r2SCAN run on Rh3H8 [#221] finished: formation energy = -0.02 eV atom⁻¹